Calculated properties

Compound  Symmetry  System  Functional  Result  experiment
MoP  Pnma  -  r²SCAN  formation energy per atom -0.61 eV/atom  -
Ba2RhNbO6  Fm-3m  -  r²SCAN  net magnetic moment μ 0.00 Bohr magnetons per atom  -
Ge2O6Si  Pmc2_1  -  r2SCAN+rVV10  formation energy with respect to competing phases 126 meV per atom  -
AlLiRh2  Fm-3m  -  GGA-PBEsol  cell volume per atom 12.5 Å³/atom  -
BiI2KLi4  R3m  -  HSE06  calculated Eg 1.61 eV  -
K2O6TcW  R-3m  transition: Néel  r2SCAN linear response, Monte Carlo  AFM transition temperature T_N from linear-response Jij 495 K  -
Fe2GeSe4  Pma2  -  r2SCAN+rVV10  net magnetic moment μ 0.00 Bohr magnetons per atom  -
Au4CuS3Tl  Ibam  -  r2SCAN+rVV10  net magnetic moment μ 0.00 Bohr magnetons per atom  -
Cu3K8O8  C2/m  -  r²SCAN  formation energy per atom -1.16 eV/atom  -
Ni7Zn  Fm-3m  -  r²SCAN  cell volume per atom 10.8 Å³/atom  -
hexagonal Bi2Ge2Te5  P-3m1  -  r2SCAN+rVV10  net magnetic moment μ 0.00 Bohr magnetons per atom  -
Sr2FeO3F  P4/nmm  -  GGA-PBE  theoretical density 4.97 g/cm^3; formation energy with respect to competing phases 15 meV per atom; cohesive energy 5.22 eV/atom  -
Fe2KRbS4  P-4m2  -  r²SCAN  largest atom-resolved magnetic moment 3.43 μ_B; saturation magnetisation μ_0M_s 0.00 T; lowest energy among non-FM spin configurations, referenced to FM -452 meV per magnetic atom  -
B2Mg2Ni6PSc  R-3m  -  r²SCAN  cell volume per atom 11.5 Å³/atom  -
BaF6Si  P6_3mc  -  r²SCAN  formation energy per atom -3.82 eV/atom  BaF6Si (R-3m): formation enthalpy -2894 kJ/mol (298 K)
FeF5  I4/m  -  r2SCAN+U  theoretical density 3.20 g/cm^3; formation energy with respect to competing phases 92 meV per atom; DOS(EF) 0.75 per eV per atom  -